tetragonal ordered Mg0.5Cd0.5Zn2Rh4Ge [No. 139] by BEEF-vdW (remark: doubtful: it includes the strain energy of another functional's geometry) => excess enthalpy over a mechanical mixture of P4/mmm MgRh4Zn2Ge and P4/mmm CdRh4Zn2Ge 2.266 meV/atom